Formula & Space group & measured & Theory & Result \\
\hline
NbVPd & P$\bar{1}$ & - & r2SCAN & unscreened plasma energy of the conduction electrons 4.46 eV; smallest principal Drude plasma energy ħω_p 3.79 eV; first (lowest) plasmon energy 11.08 eV; plasmonic quality factor −ε$_1$/ε$_2$ at 633 nm 0.11; solar absorptance α$_s$ (opaque) 34 %; visible light transmittance of a 10 nm film 15 % \\
AuGaBi$_3$ & Ima2 & - & r²SCAN+rVV10 & imaginary part of the interband dielectric function at 3 eV 13; imaginary part of the interband dielectric function at 5 eV 4.9 \\
Y$_5$SnSi$_2$ & I4/mcm & - & r2SCAN & K$_0$ 65 GPa \\
lead monotelluride & Cm & PbTe (Fm-3m): refractive index = 5.73 (long-wavelength limit, n infinity); PbTe (NaCl type, Fm-3m): electronic permittivity = 34 (4.2 K, from magnetoplasma fit, n-type, strip-line magnetoplasma spectroscopy) & r²SCAN shifted to the HSE06 gap + SOC & n$_∞$ 4.19; high-frequency dielectric constant 17.5; refractive index at 589 nm 4.78; long-wavelength birefringence 0.501; optical birefringence at 589 nm 0.440; photon energy hν at the 1 per micron onset of direct absorption 0.82 eV \\
Nb$_2$Pd$_3$Se$_8$ & Pbam & - & r²SCAN shifted to the HSE06 gap & calculated optical absorption onset relative to E$_g$ 0.07 eV; photon energy hν at the 10 per micron onset of direct absorption 1.46 eV; direct absorption coefficient at 589 nm 36 per μm; ideal solar cell efficiency for a 0.5 μm thick absorber with direct absorption only 28.9 % \\
Sr$_2$Eu$_2$Bi$_2$O & I4/mmm & - & r²SCAN+rVV10 & density of electronic states at ε$_F$ 0.066 per eV per atom \\
LiYb2IrO6 & P21/c & - & r2SCAN & largest local spin moment inside an integration sphere 0.89 μB; energy of the most stable non-altermagnetic spin configuration with respect to the most stable altermagnetic one -12 meV per magnetic atom \\
LiZr$_4$S$_8$ & F$\bar{4}$3m & - & r2SCAN & cell volume per atom 22.6 Å^3/atom \\
MgCoNiAl & F$\bar{4}$3m & - & r2SCAN & bare plasma frequency ω$_{pl}$ 4.41 eV; Fermi velocity v$_F$ (rms) 5.75 ×10⁵ m/s; ρ·λ 15.1 ×10⁻¹⁶ Ω m² \\
Zr$_4$CoSi & P4/mcc & - & r2SCAN & shortest Co–Co distance 2.68 Å; shortest Si–Si distance 2.68 Å; Zr–Co nearest-neighbor distance 2.73 Å \\
NiPtGa$_2$ & C2/m & - & r2SCAN & Ni–Ga nearest-neighbor distance 2.38 Å; Pt–Ga nearest-neighbor distance 2.55 Å \\
LaAlSi & P$\bar{6}$m2 & - & r2SCAN & imaginary part of the interband dielectric function at 3 eV 13; imaginary part of the interband dielectric function at 5 eV 7.0 \\
FrSbCl$_6$ & C2/c & - & r²SCAN+rVV10 & m$_h$ at 19° to the (001) plane normal 3.1 mₑ; effective hole mass along a direction 19° from the a axis 9.2 mₑ; m$_h$* (∥ b) 11 mₑ \\
NbNi$_{15}$Sn$_4$ & P4/mmm & - & r2SCAN & unscreened plasma energy of the conduction electrons 1.88 eV; smallest principal Drude plasma energy ħω_p 1.36 eV; first (lowest) plasmon energy 16.42 eV; plasmonic quality factor −ε$_1$/ε$_2$ at 633 nm 0.42; solar absorptance α$_s$ (opaque) 36 %; visible light transmittance of a 10 nm film 23 % \\
Sr2PdCuAs4 & Amm2 & - & r2SCAN & shear modulus G 28.2 GPa; Young modulus 74.9 GPa; Poisson's ratio 0.33; calculated density 6.19 g/cm³; incompressibility K 72.3 GPa; universal anisotropy 0.45 \\
RbTbS$_2$ & R$\bar{3}$m & - & r²SCAN+rVV10 & absolute value of eQV_zz/h at the sulfur nucleus 0.121 MHz; S NQR frequency ν$_{NQR}$ (highest line) 0.061 MHz \\